Calculated properties

With DFT-r2SCAN, we obtain for AgNi2InSb in P3m1 a crystallographic density D_x of 9.022 g cm⁻³, a nearest-neighbor distance averaged over all atoms of 2.605 Å, a lattice constant a of 4.232 Å, a unit-cell parameter c of 5.480 Å and a mean bond length between the Ag site and its 11 nearest neighbours of 2.870 Å. With DFT-r2SCAN, we obtain for Fe5Pb in P4/mmm a crystallographic density D_x of 9.384 g cm⁻³, a nearest-neighbor distance averaged over all atoms of 2.568 Å, a lattice constant a of 3.083 Å, a unit-cell parameter c of 9.058 Å and a mean bond length between the Pb site and its 8 nearest neighbours of 2.958 Å. Calculations on ScB6As7 in R3 with DFT-r2SCAN yield a crystallographic density D_x of 4.874 g cm⁻³, a nearest-neighbor distance averaged over all atoms of 2.113 Å, a lattice constant a of 9.223 Å, a unit-cell parameter c of 8.800 Å and a mean bond length between the Sc site and its 4 nearest neighbours of 2.536 Å. With DFT-r2SCAN, we obtain for ordered Mo1.5W0.5TiC3 in P-3m1 a crystallographic density D_x of 8.634 g cm⁻³, a nearest-neighbor distance averaged over all atoms of 2.164 Å, a lattice constant a of 3.061 Å, a unit-cell parameter c of 15.16 Å and a mean bond length between the Mo site and its 6 nearest neighbours of 2.183 Å. With DFT-r2SCAN, we obtain for NbIr2Co in Ama2 a crystallographic density D_x of 15.96 g cm⁻³, a nearest-neighbor distance averaged over all atoms of 2.614 Å, a lattice constant a of 4.370 Å, a unit-cell parameter b of 9.445 Å, a unit-cell parameter c of 5.408 Å and a mean bond length between the Nb site and its 12 nearest neighbours of 2.716 Å. Calculations on ZnSeO4 in I41/a (+0.75% uniaxial strain along [100]) with r2SCAN+D3(BJ) yield a crystallographic density D_x of 5.065 g cm⁻³, a nearest-neighbor distance averaged over all atoms of 1.719 Å, a shortest Zn–X distance (X in the first shell) of 2.009 Å and a distance from Zn to its farthest first-shell neighbor of 2.009 Å. Calculations on PdFe6 in C2/m with DFT-r2SCAN yield a crystallographic density D_x of 8.488 g cm⁻³, a nearest-neighbor distance averaged over all atoms of 2.488 Å, a lattice constant a of 9.266 Å, a unit-cell parameter b of 2.905 Å, a unit-cell parameter c of 6.483 Å and a conventional-cell β of 98.16 deg. With DFT-r2SCAN, we obtain for LaYMnRh2 in Pmmn a crystallographic density D_x of 7.608 g cm⁻³, a nearest-neighbor distance averaged over all atoms of 2.761 Å, a lattice constant a of 4.175 Å, a unit-cell parameter b of 5.952 Å and a unit-cell parameter c of 8.583 Å. With DFT-r2SCAN, we obtain for Pd2PtHg2O8 in C2/m a crystallographic density D_x of 9.130 g cm⁻³, a nearest-neighbor distance averaged over all atoms of 2.038 Å, a lattice constant a of 10.99 Å, a unit-cell parameter b of 6.127 Å, a unit-cell parameter c of 5.295 Å and a conventional-cell β of 107.1 deg. With DFT-PBEsol, we obtain for Cd5MgS5Te in P3m1 a crystallographic density D_x of 4.681 g cm⁻³, a nearest-neighbor distance averaged over all atoms of 2.530 Å, a lattice constant a of 4.184 Å, a unit-cell parameter c of 20.46 Å and a mean bond length between the Mg site and its 4 nearest neighbours of 2.487 Å. Calculations on C3H5NO2 in P-1 with r2SCAN+D3(BJ) yield a crystallographic density D_x of 1.588 g cm⁻³, a nearest-neighbor distance averaged over all atoms of 1.126 Å, a lattice constant a of 4.291 Å, a unit-cell parameter b of 6.074 Å, a unit-cell parameter c of 7.527 Å and an average distance from the O site to its first coordination shell of 1.344 Å. Calculations on Pb2Zn5S4Se3 in R3m with DFT-HSE06 yield a crystallographic density D_x of 5.282 g cm⁻³, a nearest-neighbor distance averaged over all atoms of 2.465 Å, a lattice constant a of 3.976 Å, a unit-cell parameter c of 76.22 Å and a mean bond length between the Pb site and its 4 nearest neighbours of 2.897 Å.